Relaxed structures from a DFT study of these cases:
- bis(ethylcyclopentadienyl)ruthenium adsorbed on a full inhibitor layer of (dimethylamino)trimethylsilane (bound by SiMe3(NMe2) → SiC5H14N* + ½ H2; 0.9 per nm²) on bare NiSi(010), in the setting Pnma, whose b is the shortest axis
- the reaction Ru(EtCp)2 → Ru(EtCp)* + EtCp* (Ru(EtCp)2 = bis(ethylcyclopentadienyl)ruthenium) at a full inhibitor layer of (dimethylamino)trimethylsilane (bound by SiMe3(NMe2) → SiC5H14N* + ½ H2; 0.9 per nm²) on bare NiSi(010), in the setting Pnma, whose b is the shortest axis

They can include metastable forms and reference structures, such as a clean host or a free molecule. Learned potentials proposed many of the starting structures, and made any amorphous part.

A slab (C19H32NNi40RuSi41), relaxed in r2SCAN+rVV10 with the first 32 atoms held:
134
Lattice="10.1792 0 0 0 11.0949 0 0 0 27.5" pbc="T T F"
Si 4.181 0.468 6
Si 9.271 0.468 6
Si 1.636 2.305 6
Si 6.726 2.305 6
Ni 5.048 3.819 6
Ni 10.138 3.819 6
Ni 2.503 4.502 6
Ni 7.593 4.502 6
Si 4.181 6.016 6
Si 9.271 6.016 6
Si 1.636 7.853 6
Si 6.726 7.853 6
Ni 5.048 9.367 6
Ni 10.138 9.367 6
Ni 2.503 10.049 6
Ni 7.593 10.049 6
Ni 2.586 1.045 7.674
Ni 7.676 1.045 7.674
Ni 0.041 1.728 7.674
Ni 5.131 1.728 7.674
Si 3.453 3.242 7.674
Si 8.543 3.242 7.674
Si 0.908 5.079 7.674
Si 5.998 5.079 7.674
Ni 2.586 6.593 7.674
Ni 7.676 6.593 7.674
Ni 0.041 7.276 7.674
Ni 5.131 7.276 7.674
Si 3.453 8.79 7.674
Si 8.543 8.79 7.674
Si 0.908 10.626 7.674
Si 5.998 10.626 7.674
Si 4.199 0.41 9.272
Si 9.235 0.455 9.325
Si 6.767 2.34 9.323
Si 1.603 2.384 9.263
Ni 10.104 3.848 9.339
Ni 2.504 4.555 9.347
Ni 2.485 10.013 9.337
Ni 7.579 10.021 9.35
Ni 5.062 3.849 9.357
Ni 7.58 4.526 9.359
Si 9.238 6.038 9.35
Si 4.194 6.064 9.394
Si 1.618 7.81 9.378
Si 6.697 7.794 9.377
Ni 5.044 9.325 9.356
Ni 10.107 9.346 9.379
Ni 2.583 1.047 10.778
Ni 5.171 1.723 10.867
Si 3.468 3.182 10.903
Si 0.869 10.711 10.949
Si 6.014 10.714 10.928
Ni 7.697 1.119 11.049
Ni 0.051 1.734 10.951
Si 8.539 3.222 11.021
Si 0.906 5.121 11.011
Ni 10.159 7.252 11.045
Si 3.468 8.747 11.002
Si 6.007 5.056 11.074
Ni 2.605 6.602 11.136
Ni 7.641 6.597 11.115
Si 8.444 8.751 11.064
Ni 5.127 7.215 11.22
Ni 2.505 4.407 12.442
Ni 10.044 9.439 12.411
Ni 4.966 9.527 12.434
Ni 2.465 10.156 12.413
Si 4.133 0.574 12.497
Si 1.772 2.292 12.533
Ni 5.028 3.639 12.49
Ni 0.01 3.752 12.469
Si 1.569 8.077 12.492
Ni 7.492 10.173 12.488
Si 9.287 0.472 12.646
Ni 7.499 4.333 12.572
Si 9.247 5.777 12.623
Si 6.666 8.051 12.732
Si 4.227 5.773 12.757
Si 6.711 2.086 12.948
C 9.633 1.05 14.438
H 8.908 3.225 14.432
H 0.566 1.181 14.47
C 6.94 7.73 14.589
H 3.855 8.252 14.578
H 9.271 9.222 14.61
H 2.458 7.172 14.694
H 7.993 7.451 14.722
N 4.325 6.19 14.781
H 4.284 1.865 14.884
H 4.899 10.347 14.87
C 8.934 2.279 14.964
H 6.735 4.154 14.977
H 2.701 4.846 15.028
H 6.821 8.723 15.039
C 3.463 7.363 15.079
H 4.301 4.118 15.219
H 0.575 9.783 15.321
C 3.705 5.003 15.436
C 9.185 0.068 15.495
Si 5.985 6.487 15.548
C 9.667 9.748 15.492
Ru 7.104 1.066 15.623
C 4.863 1.356 15.64
C 5.18 11.052 15.639
H 7.982 5.137 15.736
C 6.914 4.9 15.755
H 3.396 7.533 16.155
C 8.791 2.181 16.367
H 3.636 5.167 16.516
H 9.712 7.907 16.621
C 8.945 0.798 16.69
H 6.689 4.44 16.719
C 5.38 1.931 16.823
C 9.385 8.942 16.751
C 5.919 10.785 16.821
H 8.318 8.927 16.983
H 5.273 2.961 17.127
H 8.606 2.989 17.059
H 6.31 9.829 17.132
C 5.651 7.1 17.292
H 5.15 8.066 17.349
C 6.045 0.911 17.565
H 9.913 9.35 17.616
H 8.895 0.38 17.685
H 6.626 7.202 17.781
H 5.075 6.383 17.883
C 6.607 1.044 18.943
H 7.192 1.966 19.026
H 7.29 0.215 19.142
H 4.812 1.879 19.844
H 4.911 0.123 19.938
C 5.496 1.042 19.997
H 5.911 1.12 21.003

A slab (C19H32NNi40RuSi41), relaxed in r2SCAN+rVV10 with the first 32 atoms held:
134
Lattice="10.1792 0 0 0 11.0949 0 0 0 27.5" pbc="T T F"
Si 4.181 0.468 6
Si 9.271 0.468 6
Si 1.636 2.305 6
Si 6.726 2.305 6
Ni 5.048 3.819 6
Ni 10.138 3.819 6
Ni 2.503 4.502 6
Ni 7.593 4.502 6
Si 4.181 6.016 6
Si 9.271 6.016 6
Si 1.636 7.853 6
Si 6.726 7.853 6
Ni 5.048 9.367 6
Ni 10.138 9.367 6
Ni 2.503 10.049 6
Ni 7.593 10.049 6
Ni 2.586 1.045 7.674
Ni 7.676 1.045 7.674
Ni 0.041 1.728 7.674
Ni 5.131 1.728 7.674
Si 3.453 3.242 7.674
Si 8.543 3.242 7.674
Si 0.908 5.079 7.674
Si 5.998 5.079 7.674
Ni 2.586 6.593 7.674
Ni 7.676 6.593 7.674
Ni 0.041 7.276 7.674
Ni 5.131 7.276 7.674
Si 3.453 8.79 7.674
Si 8.543 8.79 7.674
Si 0.908 10.626 7.674
Si 5.998 10.626 7.674
Si 4.177 0.283 9.176
Si 9.266 0.282 9.185
Si 1.63 2.49 9.175
Si 6.721 2.497 9.182
Ni 10.096 3.927 9.339
Ni 5.016 3.946 9.389
Ni 2.484 4.614 9.39
Ni 7.57 4.609 9.368
Si 4.169 6.14 9.447
Si 9.256 6.119 9.415
Si 1.622 7.729 9.443
Si 6.709 7.746 9.416
Ni 5.026 9.254 9.381
Ni 10.113 9.257 9.397
Ni 2.463 9.934 9.36
Ni 7.557 9.931 9.377
Ni 2.579 1.06 10.582
Ni 7.675 1.078 10.586
Ni 0.03 1.724 10.59
Ni 5.127 1.707 10.591
Si 3.421 3.148 10.883
Si 8.515 3.178 10.91
Si 0.867 10.728 10.899
Si 5.975 10.721 10.884
Si 0.928 5.01 11.164
Si 6.027 5.031 11.206
Ni 7.64 6.621 11.196
Ni 10.153 7.22 11.249
Si 3.505 8.849 11.165
Si 8.493 8.83 11.223
Ni 2.55 6.643 11.303
Ni 5.1 7.226 11.301
Si 9.321 0.911 12.546
Si 1.747 1.921 12.534
Si 6.783 1.884 12.547
Ni 5 3.388 12.466
Ni 10.113 3.359 12.515
Si 1.535 8.363 12.522
Ni 2.485 10.501 12.466
Ni 7.518 10.521 12.494
Si 4.28 0.889 12.588
Ni 7.523 4.113 12.62
Ni 2.449 4.153 12.562
Ni 4.983 9.756 12.573
Ni 10.023 9.771 12.581
Si 9.239 5.543 12.656
Si 4.167 5.613 12.754
Si 6.651 8.226 12.77
H 8.078 7.292 14.538
C 7.032 7.628 14.527
H 4.029 8.164 14.475
H 2.562 7.176 14.608
H 6.779 4.031 14.694
N 4.37 6.08 14.708
H 9.323 9.822 14.758
C 3.578 7.31 14.988
H 2.671 4.869 15.075
H 4.217 4.016 15.222
H 7.006 8.52 15.163
H 1.839 1.221 15.266
C 3.703 4.953 15.432
Si 6.071 6.334 15.441
C 6.874 4.665 15.588
H 3.248 10.083 15.629
H 6.25 10.614 15.575
H 8.213 1.027 15.683
H 1.093 3.416 15.792
H 7.941 4.8 15.778
C 9.375 9.619 15.824
H 0.375 7.72 15.932
H 9.767 2.555 16.042
H 3.529 7.497 16.061
C 2.045 0.766 16.224
H 5.789 1.04 16.322
H 6.45 4.097 16.422
C 10.021 8.509 16.444
C 2.787 10.658 16.418
C 6.408 0.15 16.456
C 0.319 3.2 16.531
H 3.692 5.155 16.506
C 7.887 0.522 16.598
H 10.009 4.144 16.782
C 8.758 10.424 16.834
Ru 0.75 10.358 17.15
C 5.82 6.992 17.175
H 5.442 8.016 17.185
H 6.045 10.71 17.337
H 8.013 1.234 17.42
C 1.615 1.251 17.499
H 6.816 7.023 17.629
C 0.904 2.541 17.773
H 5.188 6.374 17.816
C 2.823 10.387 17.82
C 9.816 8.622 17.855
C 9.04 9.801 18.092
H 1.616 3.23 18.247
H 3.319 9.555 18.299
C 2.098 0.33 18.484
H 0.118 2.368 18.516
H 10.177 7.938 18.608
H 8.711 10.16 19.057
H 1.955 0.421 19.551

A slab (C19H32NNi40RuSi41), relaxed in r2SCAN+rVV10 with the first 32 atoms held:
134
Lattice="10.1792 0 0 0 11.0949 0 0 0 27.5" pbc="T T F"
Si 4.181 0.468 6
Si 9.271 0.468 6
Si 1.636 2.305 6
Si 6.726 2.305 6
Ni 5.048 3.819 6
Ni 10.138 3.819 6
Ni 2.503 4.502 6
Ni 7.593 4.502 6
Si 4.181 6.016 6
Si 9.271 6.016 6
Si 1.636 7.853 6
Si 6.726 7.853 6
Ni 5.048 9.367 6
Ni 10.138 9.367 6
Ni 2.503 10.049 6
Ni 7.593 10.049 6
Ni 2.586 1.045 7.674
Ni 7.676 1.045 7.674
Ni 0.041 1.728 7.674
Ni 5.131 1.728 7.674
Si 3.453 3.242 7.674
Si 8.543 3.242 7.674
Si 0.908 5.079 7.674
Si 5.998 5.079 7.674
Ni 2.586 6.593 7.674
Ni 7.676 6.593 7.674
Ni 0.041 7.276 7.674
Ni 5.131 7.276 7.674
Si 3.453 8.79 7.674
Si 8.543 8.79 7.674
Si 0.908 10.626 7.674
Si 5.998 10.626 7.674
Si 4.177 0.288 9.181
Si 9.265 0.285 9.185
Si 1.632 2.488 9.178
Si 6.72 2.495 9.183
Ni 10.097 3.924 9.339
Ni 5.016 3.944 9.388
Ni 2.486 4.613 9.388
Ni 7.569 4.607 9.37
Si 4.171 6.138 9.446
Si 9.254 6.114 9.412
Si 1.624 7.732 9.439
Si 6.709 7.744 9.417
Ni 5.029 9.257 9.379
Ni 10.112 9.258 9.399
Ni 2.465 9.937 9.359
Ni 7.557 9.931 9.376
Ni 2.58 1.066 10.592
Ni 7.674 1.076 10.589
Ni 0.03 1.724 10.593
Ni 5.128 1.709 10.6
Si 3.42 3.151 10.89
Si 8.515 3.177 10.912
Si 0.87 10.729 10.895
Si 5.976 10.721 10.886
Si 0.933 5.008 11.163
Si 6.022 5.029 11.206
Ni 7.638 6.619 11.205
Ni 10.151 7.216 11.239
Si 3.511 8.847 11.161
Si 8.488 8.824 11.218
Ni 2.554 6.638 11.294
Ni 5.105 7.226 11.301
Si 9.324 0.885 12.533
Ni 4.997 3.394 12.475
Ni 10.117 3.363 12.511
Si 1.533 8.35 12.499
Ni 2.487 10.494 12.455
Ni 7.521 10.513 12.498
Si 4.282 0.89 12.593
Si 1.748 1.917 12.56
Si 6.787 1.889 12.551
Ni 7.523 4.119 12.619
Ni 2.45 4.154 12.572
Ni 4.984 9.756 12.574
Ni 10.022 9.754 12.568
Si 9.24 5.546 12.651
Si 4.166 5.622 12.759
Si 6.655 8.228 12.777
H 4.066 8.212 14.453
H 2.577 7.256 14.591
H 8.066 7.397 14.621
C 7.005 7.68 14.565
H 6.847 4.083 14.671
N 4.359 6.116 14.699
H 2.377 10.449 14.848
C 3.597 7.369 14.968
H 2.631 4.942 15.05
H 6.899 8.594 15.163
H 9.778 1.182 15.275
H 4.161 4.067 15.253
C 3.656 5.016 15.43
Si 6.051 6.355 15.455
C 6.875 4.696 15.584
H 9.916 9.839 15.631
H 2 2.753 15.659
H 9.241 2.784 15.662
H 0.329 8.2 15.684
H 7.926 4.849 15.844
C 2.514 10.214 15.897
H 7.419 1.148 15.973
H 3.552 7.57 16.039
C 9.464 1.81 16.116
C 0.193 9.099 16.302
H 4.595 10.938 16.298
H 6.417 4.096 16.376
H 3.615 5.24 16.497
C 8.199 1.238 16.734
C 1.721 2.496 16.672
C 1.536 9.597 16.74
C 3.69 10.476 16.667
C 0.441 1.976 17.053
H 8.43 8.556 17.093
H 8.373 0.245 17.153
C 5.767 6.944 17.208
H 5.407 7.972 17.265
Ru 2.023 0.509 17.475
H 7.819 1.879 17.534
C 9.434 8.776 17.458
H 6.741 6.91 17.706
C 2.545 2.583 17.839
H 5.093 6.31 17.789
H 3.568 2.928 17.875
H 9.784 7.907 18.021
C 2.116 9.492 18.048
C 3.44 10.032 18.004
H 9.368 9.617 18.151
C 0.491 1.73 18.463
H 4.126 10.097 18.835
C 1.782 2.105 18.948
H 1.636 9.078 18.922
H 9.864 1.333 19.061
H 2.12 2.04 19.971

A slab (C19H32NNi40RuSi41), relaxed in r2SCAN+rVV10 with the first 32 atoms held:
134
Lattice="10.1792 0 0 0 11.0949 0 0 0 27.5" pbc="T T F"
Si 4.181 0.468 6
Si 9.271 0.468 6
Si 1.636 2.305 6
Si 6.726 2.305 6
Ni 5.048 3.819 6
Ni 10.138 3.819 6
Ni 2.503 4.502 6
Ni 7.593 4.502 6
Si 4.181 6.016 6
Si 9.271 6.016 6
Si 1.636 7.853 6
Si 6.726 7.853 6
Ni 5.048 9.367 6
Ni 10.138 9.367 6
Ni 2.503 10.049 6
Ni 7.593 10.049 6
Ni 2.586 1.045 7.674
Ni 7.676 1.045 7.674
Ni 0.041 1.728 7.674
Ni 5.131 1.728 7.674
Si 3.453 3.242 7.674
Si 8.543 3.242 7.674
Si 0.908 5.079 7.674
Si 5.998 5.079 7.674
Ni 2.586 6.593 7.674
Ni 7.676 6.593 7.674
Ni 0.041 7.276 7.674
Ni 5.131 7.276 7.674
Si 3.453 8.79 7.674
Si 8.543 8.79 7.674
Si 0.908 10.626 7.674
Si 5.998 10.626 7.674
Si 4.178 0.283 9.177
Si 9.265 0.283 9.185
Si 1.63 2.49 9.175
Si 6.721 2.496 9.182
Ni 10.097 3.927 9.338
Ni 5.016 3.945 9.389
Ni 2.485 4.614 9.39
Ni 7.57 4.608 9.368
Si 4.17 6.139 9.447
Si 9.257 6.118 9.415
Si 1.622 7.729 9.443
Si 6.709 7.746 9.415
Ni 5.026 9.254 9.38
Ni 10.113 9.258 9.398
Ni 2.464 9.934 9.361
Ni 7.557 9.931 9.377
Ni 2.58 1.061 10.582
Ni 7.675 1.079 10.588
Ni 0.029 1.725 10.59
Ni 5.127 1.707 10.593
Si 3.421 3.149 10.885
Si 8.515 3.178 10.91
Si 0.869 10.73 10.898
Si 5.975 10.721 10.884
Si 0.929 5.008 11.164
Si 6.027 5.028 11.207
Ni 7.64 6.619 11.194
Ni 10.153 7.219 11.248
Si 3.508 8.848 11.165
Si 8.491 8.827 11.22
Ni 2.551 6.641 11.302
Ni 5.101 7.223 11.303
Si 9.321 0.908 12.545
Si 1.746 1.921 12.534
Ni 5.001 3.387 12.47
Ni 10.113 3.358 12.516
Si 1.536 8.363 12.518
Ni 2.486 10.5 12.464
Ni 7.518 10.517 12.494
Si 4.282 0.887 12.591
Si 6.785 1.883 12.552
Ni 7.523 4.112 12.622
Ni 2.449 4.152 12.565
Ni 4.984 9.755 12.575
Ni 10.022 9.767 12.574
Si 9.239 5.542 12.653
Si 4.168 5.61 12.755
Si 6.652 8.224 12.772
H 8.081 7.276 14.532
C 7.038 7.622 14.527
H 4.036 8.165 14.47
H 2.566 7.18 14.585
H 6.795 4.035 14.715
N 4.369 6.08 14.71
H 9.391 9.774 14.744
C 3.577 7.312 14.979
H 2.665 4.879 15.081
H 1.926 1.145 15.243
H 4.206 4.018 15.228
H 7.024 8.514 15.164
C 3.698 4.959 15.436
Si 6.069 6.338 15.446
C 6.87 4.669 15.61
H 6.302 10.574 15.567
H 8.27 0.976 15.654
H 1.154 3.326 15.719
H 3.324 10.01 15.65
H 7.933 4.808 15.821
C 9.436 9.571 15.811
H 0.439 7.673 15.926
H 9.814 2.502 16.003
H 3.511 7.503 16.051
C 2.123 0.705 16.21
H 5.85 1 16.316
C 6.469 0.109 16.446
H 6.432 4.102 16.436
C 10.082 8.462 16.435
C 2.859 10.598 16.428
C 0.383 3.143 16.471
H 3.688 5.163 16.51
C 7.949 0.48 16.575
H 10.093 4.101 16.704
C 8.82 10.382 16.817
Ru 0.812 10.312 17.134
C 5.807 7.01 17.173
H 5.428 8.034 17.171
H 6.112 10.67 17.33
H 8.081 1.199 17.39
C 1.676 1.206 17.473
H 6.802 7.047 17.632
C 0.967 2.503 17.724
H 5.173 6.397 17.816
C 9.879 8.583 17.847
C 2.872 10.339 17.834
C 9.105 9.765 18.079
H 1.682 3.199 18.183
H 3.348 9.504 18.327
C 2.139 0.292 18.476
H 0.181 2.347 18.471
H 0.07 7.908 18.604
H 8.788 10.136 19.043
H 1.966 0.386 19.539

A slab (C19H32NNi40RuSi41), relaxed in r2SCAN+rVV10 with the first 32 atoms held:
134
Lattice="10.1792 0 0 0 11.0949 0 0 0 27.5" pbc="T T F"
Si 4.181 0.468 6
Si 9.271 0.468 6
Si 1.636 2.305 6
Si 6.726 2.305 6
Ni 5.048 3.819 6
Ni 10.138 3.819 6
Ni 2.503 4.502 6
Ni 7.593 4.502 6
Si 4.181 6.016 6
Si 9.271 6.016 6
Si 1.636 7.853 6
Si 6.726 7.853 6
Ni 5.048 9.367 6
Ni 10.138 9.367 6
Ni 2.503 10.049 6
Ni 7.593 10.049 6
Ni 2.586 1.045 7.674
Ni 7.676 1.045 7.674
Ni 0.041 1.728 7.674
Ni 5.131 1.728 7.674
Si 3.453 3.242 7.674
Si 8.543 3.242 7.674
Si 0.908 5.079 7.674
Si 5.998 5.079 7.674
Ni 2.586 6.593 7.674
Ni 7.676 6.593 7.674
Ni 0.041 7.276 7.674
Ni 5.131 7.276 7.674
Si 3.453 8.79 7.674
Si 8.543 8.79 7.674
Si 0.908 10.626 7.674
Si 5.998 10.626 7.674
Si 9.239 0.485 9.346
Ni 10.127 3.78 9.307
Ni 2.509 4.505 9.326
Si 9.231 5.95 9.264
Si 1.668 7.883 9.292
Ni 10.129 9.379 9.337
Ni 2.514 10.07 9.338
Si 4.148 0.537 9.374
Si 1.643 2.29 9.355
Si 6.702 2.303 9.367
Ni 5.041 3.828 9.412
Ni 7.559 4.497 9.358
Si 4.214 6.023 9.369
Si 6.672 7.799 9.378
Ni 5.04 9.387 9.385
Ni 7.568 10.049 9.383
Ni 0.05 7.227 10.797
Si 0.876 5.077 10.934
Ni 2.588 6.58 10.945
Si 8.506 8.649 10.915
Ni 0.05 1.733 11.026
Si 3.406 3.29 11.027
Si 8.592 3.271 11.012
Si 3.431 8.696 10.969
Si 0.969 10.661 10.957
Si 5.921 10.769 10.982
Ni 2.584 1.103 11.137
Ni 7.672 1.138 11.079
Si 6.042 5.087 11.089
Ni 7.717 6.546 11.091
Ni 5.062 1.756 11.159
Ni 5.139 7.215 11.171
Ni 10.114 9.244 12.315
Ni 7.505 10.012 12.281
Si 9.301 0.175 12.425
Ni 4.992 9.39 12.399
Ni 2.416 4.624 12.537
Ni 2.413 9.897 12.473
Si 6.647 2.498 12.628
Ni 4.94 3.915 12.558
Ni 10.115 3.89 12.591
Ni 7.697 4.516 12.607
Si 1.498 7.688 12.593
Si 1.64 2.504 12.662
Si 9.497 6.067 12.679
Si 6.741 7.935 12.703
Si 4.102 0.33 12.809
Si 4.155 6.027 12.83
Ru 8.695 2.019 13.672
H 2.999 1.697 14.309
C 3.849 1.041 14.639
C 7.004 7.711 14.58
H 4.148 8.713 14.568
H 2.561 7.946 14.726
H 9.323 9.555 14.653
N 4.198 6.602 14.847
H 8.016 7.324 14.755
H 5.278 2.75 14.896
H 6.637 4.533 14.971
H 6.99 8.741 14.952
C 3.589 7.932 15.097
H 2.345 5.633 15.166
C 9.309 0.455 15.418
H 1.04 1.6 15.424
C 4.794 1.902 15.362
H 3.758 4.586 15.379
H 0.645 10.058 15.388
H 7.081 0.271 15.514
C 7.962 0.896 15.514
C 10.14 1.615 15.479
C 9.74 10.124 15.496
H 2.633 10.429 15.494
C 3.366 5.586 15.555
Si 5.864 6.731 15.637
C 3.371 0.101 15.678
C 7.969 2.304 15.71
C 9.324 2.763 15.67
H 9.669 3.777 15.806
H 7.103 2.891 15.923
C 6.491 5.034 15.933
H 3.582 8.147 16.166
H 7.464 5.103 16.426
H 5.827 4.433 16.558
H 3.352 5.799 16.63
C 4.854 1.52 16.663
H 9.616 8.436 16.845
C 9.283 9.477 16.806
C 3.965 0.392 16.871
H 8.194 9.485 16.884
H 5.508 8.66 17.184
C 5.674 7.586 17.293
H 5.445 1.978 17.448
H 2.444 9.217 17.608
H 9.683 9.999 17.677
H 6.622 7.453 17.823
H 4.887 7.177 17.93
H 1.596 10.679 18.087
C 3.74 10.86 18.212
C 2.457 10.049 18.315
H 4.601 10.235 18.483
H 3.724 0.563 18.963
H 2.326 9.636 19.316

A slab (C19H32NNi40RuSi41), relaxed in r2SCAN+rVV10 with the first 32 atoms held:
134
Lattice="10.1792 0 0 0 11.0949 0 0 0 27.5" pbc="T T F"
Si 4.181 0.468 6
Si 9.271 0.468 6
Si 1.636 2.305 6
Si 6.726 2.305 6
Ni 5.048 3.819 6
Ni 10.138 3.819 6
Ni 2.503 4.502 6
Ni 7.593 4.502 6
Si 4.181 6.016 6
Si 9.271 6.016 6
Si 1.636 7.853 6
Si 6.726 7.853 6
Ni 5.048 9.367 6
Ni 10.138 9.367 6
Ni 2.503 10.049 6
Ni 7.593 10.049 6
Ni 2.586 1.045 7.674
Ni 7.676 1.045 7.674
Ni 0.041 1.728 7.674
Ni 5.131 1.728 7.674
Si 3.453 3.242 7.674
Si 8.543 3.242 7.674
Si 0.908 5.079 7.674
Si 5.998 5.079 7.674
Ni 2.586 6.593 7.674
Ni 7.676 6.593 7.674
Ni 0.041 7.276 7.674
Ni 5.131 7.276 7.674
Si 3.453 8.79 7.674
Si 8.543 8.79 7.674
Si 0.908 10.626 7.674
Si 5.998 10.626 7.674
Si 4.171 0.28 9.176
Si 9.269 0.277 9.183
Si 1.632 2.489 9.174
Si 6.719 2.501 9.179
Ni 10.097 3.926 9.334
Ni 5.015 3.947 9.391
Ni 2.484 4.614 9.389
Ni 7.571 4.612 9.368
Si 4.17 6.14 9.445
Si 9.258 6.119 9.413
Si 1.621 7.729 9.441
Si 6.713 7.746 9.416
Ni 5.028 9.253 9.377
Ni 10.113 9.255 9.397
Ni 2.457 9.93 9.369
Ni 7.562 9.928 9.385
Ni 2.571 1.058 10.587
Ni 7.675 1.079 10.576
Ni 0.029 1.722 10.58
Ni 5.124 1.706 10.585
Si 3.414 3.143 10.88
Si 8.52 3.18 10.906
Si 0.851 10.723 10.922
Si 5.973 10.722 10.879
Si 0.928 5.003 11.162
Si 6.035 5.033 11.203
Ni 7.644 6.63 11.203
Ni 10.157 7.212 11.248
Si 3.514 8.849 11.165
Si 8.527 8.844 11.241
Ni 2.55 6.642 11.299
Ni 5.105 7.228 11.296
Si 9.296 0.936 12.527
Si 6.775 1.883 12.532
Ni 10.117 3.348 12.518
Ni 5 3.388 12.454
Si 1.534 8.371 12.502
Ni 2.491 10.498 12.463
Ni 7.52 10.521 12.486
Si 4.278 0.893 12.587
Si 1.759 1.919 12.558
Ni 7.525 4.11 12.618
Ni 2.45 4.151 12.561
Ni 4.984 9.765 12.573
Si 9.241 5.539 12.652
Si 4.17 5.608 12.736
Ni 10.029 9.802 12.654
Si 6.655 8.239 12.761
C 7.012 7.664 14.542
H 4.04 8.156 14.47
H 2.577 7.16 14.594
H 8.068 7.364 14.565
H 6.847 4.028 14.66
N 4.385 6.063 14.689
C 3.594 7.293 14.973
H 9.151 9.551 14.994
H 2.691 4.839 15.059
H 0.387 0.742 15.221
H 4.245 3.999 15.194
H 6.929 8.563 15.166
C 3.725 4.932 15.411
Si 6.081 6.32 15.42
C 6.926 4.67 15.55
H 0.376 6.725 15.519
H 7.593 0.282 15.626
C 10.058 9.684 15.573
H 5.838 0.419 15.73
H 7.991 4.825 15.747
C 0.619 10.9 15.703
H 3.542 7.473 16.046
C 6.766 0.527 16.296
H 6.505 4.1 16.383
C 0.518 8.673 16.367
H 3.717 5.129 16.485
C 0.103 7.238 16.455
H 9.19 7.195 16.5
H 6.867 1.58 16.569
C 1.728 10.648 16.561
H 2.487 0.269 16.838
C 1.664 9.283 16.975
C 5.808 6.878 17.19
H 6.611 9.682 17.217
H 5.346 7.862 17.28
C 6.768 10.72 17.524
C 0.692 6.489 17.642
H 1.782 6.453 17.588
H 6.804 6.953 17.641
H 2.359 8.797 17.644
H 0.331 5.46 17.672
Ru 10.046 10.314 17.659
H 5.239 6.168 17.794
H 8.736 1.79 18.107
H 5.918 10.976 18.17
C 8.021 10.775 18.341
C 8.864 0.817 18.556
H 0.422 6.981 18.579
C 8.553 9.701 19.126
H 8.127 8.711 19.199
C 9.905 0.444 19.46
H 0.513 1.088 19.821
C 9.714 10.17 19.814
H 0.147 9.599 20.494
